Simulation summary

| Formula | Symmetry | System | Theory | Remark | Result |
|---|---|---|---|---|---|
| AgFeSnSe4 | Imma | +2% biaxial strain in the (001) plane, other dimensions held | DFT-r2SCAN | - | density of states N(E) averaged over approximately EF ± 0.4 eV 0.273 states/eV per atom; DOS spin polarization near EF -31.59 %; maximum atom-resolved spin moment 1.257 μB |
| C8H19AlCl2N2 | P21 | - | DFT (LDA) | doubtful | harmonic average of the effective mass of holes over crystal directions 4.623 m₀ |
| ScSb2O4Cl | P4/mmm | - | DFT-r2SCAN | - | conduction-band effective mass 0.28 m₀ |
| Ti2Co4GaAl | P4/mmm | P4/mmm order with 100% unlike pairs | MS-B86bl | - | net magnetization 0.25 μ_B/atom |
| GaCo3Fe2 | P-3m1 | - | PBEsol+DMFT | - | largest local d moment surviving at long times in the paramagnet 2.511 μB; maximum equal-time d-shell moment 2.735 μB |
| CsSbTe2 | R3m | shear strain of +1.2% between the [0001] and [11-20] directions | DD-RSH-CAM | - | calculated minimum direct energy gap 1.632 eV |
| C4H9NSe3 | P212121 | - | HSE06+D3 | - | mass density 2.212 g/cc; mean distance to the closest neighbouring atom 1.232 Å; lattice parameter a 6.391 Å; lattice constant b 8.343 Å; unit cell dimension c 17.35 Å; average distance from the Se site to its first coordination shell 1.696 Å |
| IrAgCu2Al4 | P3m1 | +0.8% uniaxial strain along [0001] | MACE-MPA-0 (machine-learned potential) | - | strain energy 0.543 meV atom⁻¹; applied uniaxial stress (σ > 0 for tension) 1.393 GPa |